Computed values

compound	symmetry	system	method	remark	result
Y2Zr2N3	No. 166	(01-18)-oriented surface	the study of a molecule's splitting in DFT (r2SCAN, on a path from the gas that only a learned potential relaxed)	on (01−18)	r2SCAN E_act for surface dissociation of H2 (gas-phase initial state) 0 eV
Nd3Dy	No. 194	(0001)-oriented surface	the study of a molecule's splitting in DFT (r2SCAN, on a path from the gas that only a learned potential relaxed)	on (0001)	r2SCAN E_act for surface dissociation of H2 (gas-phase initial state) 0 eV
Ag3PTe4	No. 31	(110)-oriented surface	r2SCAN	on (110), next to Te	r2SCAN E_act for surface dissociation of H2 (gas-phase initial state) 1.431 eV; EFS(H2 dissociation, adjacent fragments, r²SCAN) 1.35 eV; energy of the H2 dissociation transition state with the r2SCAN functional 1.43 eV
NbPd6Ag	No. 65	(001)-oriented surface	r2SCAN	on (001), next to Pd	r2SCAN E_act for surface dissociation of H2 (gas-phase initial state) 0.053 eV; ΔE‡_diss(H2*, r²SCAN) 0.18 eV; energy of the H2 dissociation transition state with the r2SCAN functional 0.05 eV
Nb5B6	Cmmm	(131) surface	r2SCAN	on (131), with the saddle 0.16 eV below the gas	r2SCAN E_act for surface dissociation of H2 (gas-phase initial state) 0 eV
Ti3Al7	No. 12	(510)-oriented surface	r2SCAN	on (510)	r2SCAN E_act for surface dissociation of H2 (gas-phase initial state) 0 eV
HoCr4Al8	I4/mmm	(100) surface	the study of a molecule's splitting in DFT (r2SCAN, on a path from the gas that only a learned potential relaxed)	on the Al side of (100)	r2SCAN E_act for surface dissociation of H2 (gas-phase initial state) 0 eV
Ta2Co	No. 140	(211)-oriented surface	the study of a molecule's splitting in DFT (r2SCAN, on a path from the gas that only a learned potential relaxed)	on (211)	r2SCAN E_act for surface dissociation of H2 (gas-phase initial state) 0 eV
TmAgTe2	No. 113	(100)-oriented surface	r2SCAN	on (100), next to Ag, Te and Tm	r2SCAN E_act for surface dissociation of H2 (gas-phase initial state) 1.107 eV; ΔE‡_diss(H2*, r²SCAN) 1.31 eV; energy of the H2 dissociation transition state with the r2SCAN functional 1.11 eV; EFS(H2 dissociation, adjacent fragments, r²SCAN) 1.09 eV
YPdGe	No. 44	(031)-oriented surface	r2SCAN	on the Y3Pd2Ge side of (031), nearest to Pd	r2SCAN E_act for surface dissociation of H2 (gas-phase initial state) 0.03 eV
LiNi4O5	No. 12	(31-2)-oriented surface	r2SCAN	on (31−2), next to Ni and O	r2SCAN E_act for surface dissociation of H2 (gas-phase initial state) 0.471 eV; ΔE‡_diss(H2*, r²SCAN) 0.60 eV; energy of the H2 dissociation transition state with the r2SCAN functional 0.47 eV; EFS(H2 dissociation, adjacent fragments, r²SCAN) -0.56 eV
Mg7In2	No. 12	(310)-oriented surface	r2SCAN	on (310), next to Mg	r2SCAN E_act for surface dissociation of H2 (gas-phase initial state) 0.868 eV; energy of the H2 dissociation transition state with the r2SCAN functional 0.87 eV; EFS(H2 dissociation, adjacent fragments, r²SCAN) -0.39 eV
ZrV2N	P4/nmm	(001) surface	r2SCAN	on (001), next to N and Zr	r2SCAN E_act for surface dissociation of H2 (gas-phase initial state) 0.652 eV; ΔE‡_diss(H2*, r²SCAN) 0.79 eV; energy of the H2 dissociation transition state with the r2SCAN functional 0.65 eV; EFS(H2 dissociation, adjacent fragments, r²SCAN) 0.60 eV
NaCl-type ScO	-	(100)-oriented surface	r2SCAN	on (100), nearest to Sc	r2SCAN E_act for surface dissociation of H2 (gas-phase initial state) 0.07 eV
LaY2Pt9	No. 166	(0001)-oriented surface	r2SCAN	on the Pt side of (0001), nearest to Pt	r2SCAN E_act for surface dissociation of H2 (gas-phase initial state) 0.009 eV
NbWB2	No. 38	(111)-oriented surface	r2SCAN	on the WB side of (111), with the saddle 0.35 eV below the gas	r2SCAN E_act for surface dissociation of H2 (gas-phase initial state) 0 eV
Cu2HgSnSe3S	No. 8	(001)-oriented surface	r2SCAN	on the second side of (001), next to Cu and S	r2SCAN E_act for surface dissociation of H2 (gas-phase initial state) 1.519 eV; EFS(H2 dissociation, adjacent fragments, r²SCAN) 1.42 eV; energy of the H2 dissociation transition state with the r2SCAN functional 1.52 eV
Zr5Sb3N	No. 193	(10-10)-oriented surface	r2SCAN	on (10−10), with the saddle 0.13 eV below the gas	r2SCAN E_act for surface dissociation of H2 (gas-phase initial state) 0 eV
Cu13Si2	No. 2	(031)-oriented surface	r2SCAN	on (031), next to Cu	r2SCAN E_act for surface dissociation of H2 (gas-phase initial state) 0.409 eV; EFS(H2 dissociation, adjacent fragments, r²SCAN) -0.71 eV; energy of the H2 dissociation transition state with the r2SCAN functional 0.41 eV
Sr2Ta5O9	No. 123	(001)-oriented surface	r2SCAN	on the Sr side of (001), nearest to Sr	r2SCAN E_act for surface dissociation of H2 (gas-phase initial state) 0.091 eV; energy of the H2 dissociation transition state with the r2SCAN functional 0.09 eV
Dy4Se3	R-3m	(01-18) surface	r2SCAN	on (01−18), with the saddle 0.13 eV below the gas	r2SCAN E_act for surface dissociation of H2 (gas-phase initial state) 0 eV
MgHg3Te4	No. 215	(100)-oriented surface	r2SCAN	on (100), nearest to Hg and Te	r2SCAN E_act for surface dissociation of H2 (gas-phase initial state) 1.584 eV; EFS(H2 dissociation, adjacent fragments, r²SCAN) 0.96 eV; energy of the H2 dissociation transition state with the r2SCAN functional 1.58 eV
LaCo2	No. 191	(10-11)-oriented surface	the study of a molecule's splitting in DFT (r2SCAN, on a path from the gas that only a learned potential relaxed)	on (10−11)	r2SCAN E_act for surface dissociation of H2 (gas-phase initial state) 0 eV
Sc4TeS2	No. 166	(10-17)-oriented surface	r2SCAN	on (10−17), with the saddle 0.12 eV below the gas	r2SCAN E_act for surface dissociation of H2 (gas-phase initial state) 0 eV
HfSnO4	No. 13	(010)-oriented surface	r2SCAN	on (010), nearest to O and Sn	r2SCAN E_act for surface dissociation of H2 (gas-phase initial state) 0.457 eV; ΔE‡_diss(H2*, r²SCAN) 0.56 eV; energy of the H2 dissociation transition state with the r2SCAN functional 0.46 eV; EFS(H2 dissociation, adjacent fragments, r²SCAN) -0.18 eV
Zr3V3C	Fd-3m	(111) surface	r2SCAN	on the Zr side of (111), with the saddle 0.07 eV below the gas	r2SCAN E_act for surface dissociation of H2 (gas-phase initial state) 0 eV
Ti2ZnN	No. 63	(001)-oriented surface	r2SCAN	on (001), with the saddle 0.12 eV below the gas	r2SCAN E_act for surface dissociation of H2 (gas-phase initial state) 0 eV
CoTh3Te2	Cmcm	(010) surface	r2SCAN	on the Th side of (010), with the saddle 0.07 eV below the gas	r2SCAN E_act for surface dissociation of H2 (gas-phase initial state) 0 eV
NiMnV4O12	No. 2	(001)-oriented surface	r2SCAN	on (001), next to O and V	r2SCAN E_act for surface dissociation of H2 (gas-phase initial state) 0.867 eV; energy of the H2 dissociation transition state with the r2SCAN functional 0.87 eV; EFS(H2 dissociation, adjacent fragments, r²SCAN) 0.57 eV
Fe4Ni	No. 69	(001)-oriented surface	r2SCAN	on the Fe side of (001), with the saddle 0.33 eV below the gas	r2SCAN E_act for surface dissociation of H2 (gas-phase initial state) 0 eV
La2BiO2	I4/mmm	(103) surface	r2SCAN	on (103), next to Bi and La	r2SCAN E_act for surface dissociation of H2 (gas-phase initial state) 0.988 eV; energy of the H2 dissociation transition state with the r2SCAN functional 0.99 eV
TiAl4C4	P-3m1	(0001) surface	r2SCAN	on the first side of (0001), next to Al and C	r2SCAN E_act for surface dissociation of H2 (gas-phase initial state) 0.825 eV; EFS(H2 dissociation, adjacent fragments, r²SCAN) 0.37 eV; energy of the H2 dissociation transition state with the r2SCAN functional 0.82 eV